Simulation summary

| compound | case | functional | remark | Bader net atomic charge of the reacting Al at the saddle point [e] | Bader net atomic charge of the reacting O at the saddle point [e] | Bader net atomic charge of the reacting H at the saddle point [e] | Bader net atomic charge of the reacting S at the saddle point [e] |
|---|---|---|---|---|---|---|---|
| a-Al₂O₃ (7.2 OH/nm²) | reaction C2H5S* + H* → EtSH at a full inhibitor layer of ethanethiol (bound by EtSH + OH* → C2H5S* + H2O; 4.5 per nm²), simulation cell cross-section 1.11 nm² | r2SCAN+rVV10 | an unconfirmed saddle; one patch of a glass that a learned potential made; the slab has a lower form | 2.56 | -1.65 | 0.22 | -0.37 |